Calculated properties

Task: estimate the PBEsol+SOC result for a (100)-oriented surface of NpPd₂Ge₂ in I4/mmm (slab thickness = 8.2 Å).
Answer: WF 4.09 eV

Task: estimate the r2SCAN+D3(BJ)-ATM result for the (11-20) surface of MgYPd4Sn2 in R-3m (9.2 Å film).
Answer: WF 3.89 eV

Q: What does PBEsol give for the (0001) surface of Ta2WCo9 in P-3m1 (6.2 Å film)?
A: The WF is 4.97 eV.

Task: estimate the PBEsol result for a (110)-oriented surface of Y₄RhNi in C2/c (slab thickness = 12.4 Å).
Answer: WF 3.35 eV

Q: What does PBEsol give for a thin (010)-oriented layer of Ca₂VO₄ (thickness t ≈ 14 Å (ordered-cell indices), Pb substitution at the outermost Ca sites)?
A: The WF is 3.58 eV.

Task: estimate the LDA result for a thin (110)-oriented layer of Hf₂Au₃ (approximately 7 Å thick).
Answer: WF 4.63 eV

Task: estimate the mTASK result for a (110)-oriented surface of SrAg₃Ga₂ in C2/m (slab thickness = 8.2 Å).
Answer: WF 2.66 eV

Task: estimate the PBEsol result for a (001)-oriented surface of Au₁₂Ge in Im3̄ (slab thickness = 3.8 Å).
Answer: WF 5.43 eV

Task: estimate the r2SCAN result for a (101)-oriented surface of Fe₄Rh₅Cu in P4/mmm (slab thickness = 8.8 Å).
Answer: WF 4.05 eV

Q: What does r2SCAN give for a (101) film of Zr5Ga3 (about 7 Å thick, with Si for the outermost Ga)?
A: The WF is 3.57 eV.

Task: estimate the r2SCAN+D3(BJ)-ATM result for the (10-11) surface of AlB2 in P6/mmm (14.2 Å film) (remark: doubtful).
Answer: WF 4.37 eV

Q: What does N12 give for the (001) surface of Pt4Cu5Ge in P-1 (11.5 Å film)?
A: The WF is 4.62 eV.